Calculated properties

With DFT-r2SCAN, we obtain for Cs₃TiF₇ (P4/mbm) a density of 4.31 g/cm³, an energy above competing phases of -4 meV/atom and a cohesive energy of 4.60 eV/atom.
Calculations on Na₆BeO₄ (P6₃mc) with DFT-HSE06 yield a theoretical least direct gap of 3.65 eV.
Calculations on γ-Co₂SiO₄ with PBEsol+DMFT at 600 K yield a magnetic ions' share of the states at the poorer edge of the gap by DMFT, taken as 0 if there is no gap or a wide band sets it of 91 % and a mean lasting moment of the Co atoms by DMFT of 2.9 μB.
Calculations on SnNb₃S₆ (P6̄m2) with DFT-r2SCAN (remark: the magnetic order is undecided) yield a largest atomic moment of 0.46 μB, a magnetisation of 0.06 T, a size of the spin polarisation at Fermi level of 34 % and a lead of parallel spins over the best other order of 2 meV per magnetic atom.